Calculated properties

Q: What does r²SCAN+rVV10 give for orthorhombic Ag₃PF₈ (C222)?
A: The effective mass of electrons along the crystallographic b axis is 0.59 m_0, the m_e*[100] is 0.85 m_0 and the m_e*[001] is 1.1 m_0.

Task: estimate the r²SCAN+U result for monoclinic Li₂MnCrP₂O₈ (P2₁/m).
Answer: E_form -2.5 eV atom⁻¹